Simulation summary

bcc Mo Σ5 (210)[001] symmetrical tilt grain boundary with Ti impurity, solute coverage of one atom per 0.89 nm²
functional: r2SCAN
remark: only its sign was checked against measurements
change in Griffith work of interfacial separation per solute atom (Rice-Wang, negative if embrittling), solute at the energetically preferred site on either fracture surface: -0.28 eV
change in work of separation per unit area (solute at its most stable site on either fracture surface): -0.05 J m-2

S at the Σ13 symmetric tilt grain boundary of fcc Cu with boundary plane (510) and tilt axis [001], solute coverage of one atom per 0.98 nm²
functional: r2SCAN
remark: only its sign was checked against measurements
Rice-Wang embrittlement energy per solute atom, signed negative for embrittlers and positive for cohesion enhancers, solute not redistributed after cleavage: -1.61 eV
solute-induced change in work of separation, without solute migration to a more stable surface site: -0.26 J m-2

W impurity at the Σ7 (21-30)[0001] symmetric tilt grain boundary in hexagonal close-packed Ru, solute coverage of one atom per 0.61 nm²
functional: PBEsol
remark: only its sign in r2SCAN was checked against measurements; the host has moments that may be an artifact
change in Griffith work of interfacial separation per solute atom (Rice-Wang, negative if embrittling), solute at the energetically preferred site on either fracture surface: -0.09 eV

N-doped Rh Σ5 (210)[001] symmetric tilt grain boundary (fcc), solute coverage of one atom per 0.81 nm²
functional: PBEsol
remark: only its sign in r2SCAN was checked against measurements
change in Griffith work of interfacial separation per solute atom (Rice-Wang, negative if embrittling), solute at the energetically preferred site on either fracture surface: -1.22 eV

S at the coherent interface of Ir(111) with Ru(0001), one solute atom per 0.77 nm², matched at 1:1 surface cells, rotated by 0°, Ru strained by 0.5% and 0.5%
functional: r2SCAN
remark: this method missed its lab check; an idealized interface, with no sites tried inside the Ru; the conductor would break within itself first
Rice-Wang embrittlement energy per solute atom, signed negative for embrittlers and positive for cohesion enhancers, solute ending up on the Ir fracture surface: -4.78 eV
change in work of separation per unit area (solute on the Ir fracture surface): -1.00 J m-2

interfacial O at coincident Cu(001)/TiN(001), A = 0.83 nm² per solute, coincidence lattice of 13:9 surface meshes, azimuthal rotation 33.7°, TiN strained by 1.5% and 1.5%
functional: RPBE
remark: the same calculation in r2SCAN missed its lab check; an idealized interface, with no sites tried inside the TiN
Rice-Wang embrittlement energy per solute atom, signed negative for embrittlers and positive for cohesion enhancers, solute ending up on the Cu fracture surface: -0.67 eV

S substituting for Co at the coincidence interface of Si-terminated CoSi2(111) with Ta-terminated WC-type TaN(0001), A = 0.86 nm² per solute, coincidence lattice of 7:12 surface meshes, azimuthal rotation 10.9°, TaN strained by -2.2% and -2.2%
functional: RPBE
remark: the same calculation in r2SCAN missed its lab check; an idealized interface, with no sites tried inside the TaN; the conductor would break within itself first
Rice-Wang change in cleavage work per impurity atom (negative when embrittling), impurity left on the TaN side of the cleaved interface: -3.84 eV

Ru on the Sc sublattice at the Σ5 (310)[001] symmetric tilt GB of Cu3Au-type Al3Sc, solute coverage of one atom per 1.06 nm²
functional: r2SCAN
remark: not checked against measurements
Rice-Wang embrittlement energy per solute atom, signed negative for embrittlers and positive for cohesion enhancers, solute not redistributed after cleavage: 1.57 eV
solute-induced change in work of separation, without solute migration to a more stable surface site: 0.24 J m-2
solute segregation energy to the free surface of Al3Sc, substitutional bulk reference, no migration to another surface site after cleavage (negative favours segregation): 0.49 eV

Cu substituting for Rh at the Σ3 (112)[1-10] symmetric tilt grain boundary in RhAl with the CsCl structure, solute coverage of one atom per 0.87 nm²
functional: PBEsol
remark: not checked against measurements
change in Griffith work of interfacial separation per solute atom (Rice-Wang, negative if embrittling), solute at the energetically preferred site on either fracture surface: -0.57 eV

Mn segregated to the coincidence interface between Ru(0001) and Ta-terminated TaN(0001) in the WC structure, A = 1.01 nm² per solute, coincidence lattice of 16:13 surface meshes, azimuthal rotation 13.9°, TaN strained by 2.2% and 2.2%
functional: RPBE
remark: the same calculation in r2SCAN missed its lab check; an idealized interface, with no sites tried inside the TaN; the conductor would break within itself first
Rice-Wang embrittlement energy per solute atom, signed negative for embrittlers and positive for cohesion enhancers, solute ending up on the Ru fracture surface: -0.31 eV

interstitial N at the coincidence interface of tetragonal WSi2(110) with Si-terminated 3C-SiC(111), one solute atom per 0.71 nm², matched at 4:9 surface cells, rotated by 0.2°, SiC strained by -1.7% and -2.5%
functional: r2SCAN
remark: this method missed its lab check; an idealized interface, with no sites tried inside the SiC; includes a transfer of charge that parted faces wouldn't have
Rice-Wang change in cleavage work per impurity atom (negative when embrittling), impurity left on the SiC side of the cleaved interface: -0.52 eV
ΔW_sep/A, solute on the SiC fracture surface: -0.12 J m-2

N at the Ir(111)/Ti(0001) coincidence interface, 1.02 nm² of interface per solute atom, supercell with 16:13 surface cells, rotation angle 13.9°, in-plane strains in Ti of 2.7% and 2.7%
functional: PBEsol
remark: the same calculation in r2SCAN missed its lab check; an idealized interface, with no sites tried inside the Ti; the interface's composition is only metastable; a lower structure may exist; the conductor would break within itself first
Rice-Wang embrittlement energy per solute atom, signed negative for embrittlers and positive for cohesion enhancers, solute ending up on the Ti fracture surface: -1.13 eV

interstitial O at the Σ7 (321)[-111] symmetric tilt grain boundary in CsCl-type RuAl, solute coverage of one atom per 1.00 nm²
functional: r2SCAN
remark: not checked against measurements; the host has moments that may be an artifact
change in Griffith work of interfacial separation per solute atom (Rice-Wang, negative if embrittling), solute at the energetically preferred site on either fracture surface: -1.32 eV
change in work of separation per unit area (solute at its most stable site on either fracture surface): -0.21 J m-2
surface binding energy of the solute with respect to an interstitial site in bulk RuAl, most stable site on either fracture surface, negative for binding: -2.33 eV

Al substituting for Si at the (131) twin boundary in C54 TiSi2, one solute atom per 0.73 nm², with a the shortest axis and c the longest
functional: RPBE
remark: not checked against measurements
change in Griffith work of interfacial separation per solute atom (Rice-Wang, negative if embrittling), solute at the energetically preferred site on either fracture surface: -0.15 eV

Cl substituting for Cu at the metastable form of the coincidence interface of Al-terminated θ-CuAl2(001) with N-terminated WC-type TaN(0001), A = 1.08 nm² per solute, coincidence lattice of 3:15 surface meshes, azimuthal rotation 15°, TaN strained by 0.1% and -3.7%
functional: RPBE
remark: the same calculation in r2SCAN missed its lab check; an idealized interface, with no sites tried inside the TaN; the clean interface may be only metastable; a lower structure may exist; the fracture surfaces are metastable; a lower, rearranged form isn't counted; the conductor would break within itself first
Rice-Wang change in cleavage work per impurity atom (negative when embrittling), impurity left on the CuAl2 side of the cleaved interface: -1.33 eV

Mn at the Σ5 (310)[001] symmetric tilt grain boundary in fcc Ir, one solute atom per 0.94 nm²
functional: PBEsol
remark: only its sign in r2SCAN was checked against measurements
change in Griffith work of interfacial separation per solute atom (Rice-Wang, negative if embrittling), solute at the energetically preferred site on either fracture surface: -0.60 eV

substitutional Zr at the Ni site of the Σ5 (310)[001] symmetric tilt grain boundary in CsCl-type NiAl, solute coverage of one atom per 0.78 nm²
functional: r2SCAN
remark: not checked against measurements; the host has moments that may be an artifact
change in Griffith work of interfacial separation per solute atom (Rice-Wang, negative if embrittling), solute at the energetically preferred site on either fracture surface: -0.67 eV
change in work of separation per unit area (solute at its most stable site on either fracture surface): -0.14 J m-2
surface segregation energy from a substitutional site in bulk NiAl, solute at its most stable site on either fracture surface (negative if bound): -3.34 eV

magnesium at the coincidence-lattice interface of rhodium (111) with the titanium-terminated (111) face of TiN, A = 1.00 nm² per solute, coincidence lattice of 16:13 surface meshes, azimuthal rotation 13.9°, TiN strained by -0.4% and -0.4%
functional: RPBE
remark: the same calculation in r2SCAN missed its lab check; an idealized interface, with no sites tried inside the TiN; the conductor would break within itself first
Rice-Wang embrittlement energy per solute atom, signed negative for embrittlers and positive for cohesion enhancers, solute ending up on the Rh fracture surface: -0.50 eV

As-for-Si substitution at the (111) twin interface in MnP-type NiSi, solute coverage of one atom per 1.14 nm²
functional: r2SCAN
remark: not checked against measurements; the cut leaves faces that lie above the crystal's plain ones
Rice-Wang embrittlement energy per solute atom, signed negative for embrittlers and positive for cohesion enhancers, solute not redistributed after cleavage: -0.64 eV
solute-induced change in work of separation, without solute migration to a more stable surface site: -0.09 J m-2
solute segregation energy to the free surface of NiSi, substitutional bulk reference, no migration to another surface site after cleavage (negative favours segregation): -0.95 eV

F in an interstitial site at the Al3Sc(111)–Ti(0001) coincidence boundary, 0.87 nm² of interface per solute atom, supercell with 1:4 surface cells, rotation angle 0°, in-plane strains in Ti of -1.6% and -1.6%
functional: PBEsol
remark: the same calculation in r2SCAN missed its lab check; an idealized interface, with no sites tried inside the Ti; the conductor would break within itself first
Rice-Wang change in cleavage work per impurity atom (negative when embrittling), impurity left on the Al3Sc side of the cleaved interface: -1.08 eV

interstitial B at the coincidence interface of NiAl(110) with Si-terminated 3C-SiC(111), A = 1.16 nm² per solute, coincidence lattice of 10:14 surface meshes, azimuthal rotation 10.9°, SiC strained by 1.4% and -0.6%
functional: r2SCAN
remark: this method missed its lab check; an idealized interface, with no sites tried inside the SiC; a lower, rearranged form isn't counted; includes a transfer of charge that parted faces wouldn't have
Rice-Wang change in cleavage work per impurity atom (negative when embrittling), impurity left on the SiC side of the cleaved interface: -0.66 eV
ΔW_sep/A, solute on the SiC fracture surface: -0.09 J m-2

Cl in place of Ru at the RuAl(110) / TiN(111) (N-terminated) coincidence interface, A = 1.64 nm² per solute, coincidence lattice of 13:21 surface meshes, azimuthal rotation 11.3°, TiN strained by 1.7% and -1.2%
functional: RPBE
remark: the same calculation in r2SCAN missed its lab check; an idealized interface, with no sites tried inside the TiN
Rice-Wang change in cleavage work per impurity atom (negative when embrittling), impurity left on the TiN side of the cleaved interface: -2.24 eV